Computed values

crystal & space group & functional & D_calc [g/cm3] & nearest-neighbor distance averaged over all atoms [Å] & unit cell dimension a [Å] & c-axis length [Å] & ⟨d⟩ from the Mg site to its 4 NNs [Å] \\
\hline
rhombohedral Mg4Hg3S6Se & R3m, no. 160 & r2SCAN & 4.683 & 2.485 & 4.118 & 70.28 & 2.485 \\